Within PBEsol, the point defect Co(Sc)× in CoScP (P31m, no. 157) (27-atom supercell, referenced to the pure elements) is found to have an energy of formation of 2.39 eV.
The point defect v(Sc)× (10-fold site) in CoSc2Si2 (C2/m, no. 12) (30-atom supercell, referenced to the pure elements) was studied in PBEsol, where its energy of formation equals 3.85 eV.
Within BLYP, the point defect v(P)× (next to 3 Al and 1 Ga) in Al2GaN2P (P1, no. 1) (24-atom supercell, referenced to the pure elements) (remark: doubtful: it includes the strain energy of another functional's geometry) is found to have an energy of formation of 1.23 eV.
Within HSE06, the point defect v(Ta)× (site 2 of 7) in ordered Ta0.8125Nb0.1875 (Amm2, no. 38) (Nb-rich case, periodic cell with 32 atoms) (remark: doubtful: it includes the strain energy of another functional's geometry) is found to have an energy of formation of 2.82 eV.
A neutral La vacancy in Ca2La4As3N2 (I4/mmm) (33-atom cell, from the pure elements) was studied in PET-OMAD-S (machine-learned potential), where its energy of formation equals 1.82 eV.
A neutral O vacancy in Ba4PtO6 (R-3c) (44-atom cell, from the pure elements) was studied in LDA (remark: doubtful: it includes the strain energy of another functional's geometry), where its energy of formation equals 3.58 eV.
Within r2SCAN+SOC, the point defect Bi(i)× in BiTlLiCs (R3m, no. 160) (32-atom supercell, referenced to the pure elements) (remark: doubtful: it includes the strain energy of another functional's geometry) is found to have an energy of formation of 0.63 eV.
The point defect v(Zn)× in CrZnPO5 (P-1, no. 2) (32-atom supercell, referenced to the pure elements) was studied in PBEsol, where its energy of formation equals 1.58 eV.
Within PBEsol, the point defect v(Ru)× (4-fold site) in Ru6CaP4 (P-6m2, no. 187) (33-atom supercell, referenced to the pure elements) is found to have an energy of formation of 1.07 eV.
A neutral Cr vacancy in MoCr4 (I4/m) (25-atom cell, Mo-rich) was studied in PET-MAD-S 1.6 (machine-learned potential), where its energy of formation equals 3.01 eV.
The point defect Zr(i)× in Ga2InZr2 (P4/mbm, no. 127) (30-atom supercell, referenced to the pure elements) was studied in r2SCAN+SOC (remark: doubtful: it includes the strain energy of another functional's geometry), where its energy of formation equals 0.45 eV.
The point defect v(Al)× (site 2 of 3) in ordered Ga0.5Al0.5As (P3m1, no. 156) (36-atom supercell, referenced to the pure elements) was studied in r2SCAN, where its energy of formation equals 4.41 eV.
Within PBEsol, the point defect S(Se)× in HgAg2GeS2Se2 (C2, no. 5) (32-atom supercell, referenced to the pure elements) is found to have an energy of formation of -0.10 eV.
The point defect Pd(Pt)× in PdPtMg2 (Cmmm, no. 65) (32-atom supercell, referenced to the pure elements) was studied in r2SCAN, where its energy of formation equals 0.40 eV.
The point defect Sn(Ge)× (site 3 of 3) in ordered Sn0.25Ge0.75S0.5Se0.5 (R3m, no. 160) (32-atom supercell, referenced to the pure elements) was studied in HSE06 (remark: doubtful: it includes the strain energy of another functional's geometry), where its energy of formation equals -0.15 eV.
The point defect v(Sc)× (next to 2 Al, 4 In and 6 Sc) in AlIn2Sc5 (I4/mmm, no. 139) (32-atom supercell, referenced to the pure elements) was studied in r2SCAN, where its energy of formation equals 1.42 eV.
A neutral Cu vacancy (site 1 of 3) in Ba2Cu4GeSb3 (P-4m2) (30-atom cell, from the pure elements) was studied in HSE06 (remark: doubtful: it includes the strain energy of another functional's geometry), where its energy of formation equals 0.77 eV.
The point defect v(Se)× (site 3 of 5) in Pt2SnSSe5 (P3m1, no. 156) (36-atom supercell, referenced to the pure elements) was studied in rVV10, where its energy of formation equals 1.01 eV.
The point defect Ga(i)× in GaZn3Cu4La2 (P-4m2, no. 115) (30-atom supercell, referenced to the pure elements) was studied in HSE06 (remark: doubtful: it includes the strain energy of another functional's geometry), where its energy of formation equals 0.59 eV.
Within LDA, a neutral Sn vacancy in Pb3SnS4 (R-3m) (32-atom cell, from the pure elements) (remark: doubtful: it includes the strain energy of another functional's geometry) is found to have an energy of formation of 2.04 eV.
The point defect B(i)× in AuLaCaGe (F-43m, no. 216) (32-atom supercell, referenced to the pure elements) was studied in PET-OMAD-S (machine-learned potential), where its energy of formation equals 1.46 eV.
Within PBEsol, a neutral H interstitial in La2Rh3Zn (R-3m) (24-atom cell, from the pure elements) is found to have an energy of formation of -0.25 eV.
Within PBEsol, a neutral Rh vacancy in Ba5RhAu2 (Pbam) (32-atom cell, from the pure elements) is found to have an energy of formation of 0.74 eV.
The point defect v(Sb)× (site 4 of 4) in Ga6InAs3Sb4 (Imm2, no. 44) (28-atom supercell, referenced to the pure elements) was studied in SOGGA11 (remark: doubtful: it includes the strain energy of another functional's geometry), where its energy of formation equals 2.06 eV.